Computed values

r2SCAN meta-GGA run on Ni2AuIn2 (space group P3m1) finished: density of states within about 0.4 eV of the Fermi level = 0.538 states/eV per atom
HSE06 hybrid DFT run on (11-20)-oriented Na2LiCoH6 surface (space group P-3m1), thickness t = 7.5 Å finished: calculated smallest direct gap = 3.733 eV
HSE06 hybrid DFT run on RhPd, thin film exposing the (0001) face, ~9 Å slab cut parallel to the {0001} planes of the hexagonal parent structure finished: density of states within about 0.2 eV of the Fermi level = 0.709 states/eV per atom
DFT (PBEsol) run on CaMgSb2, thin film exposing the (100) face, ~9 Å thick ({100} of the parent tetragonal lattice), outermost Mg replaced by Cd finished: mean distance to the nearest neighbour = 2.916 Å, height between the outermost atoms = 6.938 Å, distance from a replaced site to the nearest atom of the rest of the film = 2.746 Å